First-principles data

We ran r2SCAN+SOC on a neutral Ru vacancy in Ru4Ir5 in I4/mmm, No. 139 (27-atom cell, Ru-rich) (remark: doubtful: it includes the strain energy of another functional's geometry) and found that its formation energy is 2.56 eV.
We ran PET-OMat-S (machine-learned potential) on a neutral Nb vacancy (site 1 of 5) in Nb14WFe in P4/mmm, No. 123 (32-atom cell, from the pure elements) and found that its formation energy is 2.69 eV.
We ran PET-OMAD-S (machine-learned potential) on a neutral Pd-on-Sn antisite defect in BaPd4SnP2 in P4/mmm, No. 123 (32-atom cell, from the pure elements) and found that its formation energy is 1.87 eV.
When a neutral Co vacancy in MgCoCuO4 in Imma, No. 74 (28-atom cell, from the pure elements) is calculated with r2SCAN+rVV10 (remark: doubtful: it includes the strain energy of another functional's geometry), the formation energy is 6.39 eV.
We ran HSE06 on a neutral Mg-on-La antisite defect in MgLa2Zn in Fm-3m, No. 225 (32-atom cell, from the pure elements) (remark: doubtful: it includes the strain energy of another functional's geometry) and found that its formation energy is 0.63 eV.
We ran r2SCAN on a neutral C vacancy (next to 3 Hf and 3 Sc) in Sc3HfSn2C2 in P3m1, No. 156 (32-atom cell, from the pure elements) and found that its formation energy is 3.16 eV.
We ran r2SCAN on a neutral Hf-on-Ag antisite defect in HfRh2Ag in P4/mmm, No. 123 (32-atom cell, from the pure elements) and found that its formation energy is -2.21 eV.
When a neutral Bi-on-La antisite defect in LaBiO3 in R-3, No. 148 (30-atom cell, from the pure elements) is calculated with SG4 (remark: doubtful: it includes the strain energy of another functional's geometry), the formation energy is 5.56 eV.
When a neutral O interstitial defect in In5AlP5As in Cm, No. 8 (36-atom cell, from the pure elements) is calculated with HSE06, the formation energy is -2.29 eV.
When a neutral Ba vacancy in Ba2Pd4GaSb3 in P-4m2, No. 115 (30-atom cell, from the pure elements) is calculated with PET-MAD-S 1.6 (machine-learned potential), the formation energy is 3.89 eV.
When a neutral Mo-on-Hf antisite defect in Hf2MoFe3 in R-3m, No. 166 (24-atom cell, from the pure elements) is calculated with HSE06 (remark: not the ground state; doubtful: it includes the strain energy of another functional's geometry), the formation energy is 1.12 eV.
We ran r2SCAN on a neutral Cu-on-Rh antisite defect in Rh2Cu in P-3m1, No. 164 (27-atom cell, Rh-rich) and found that its formation energy is 0.01 eV.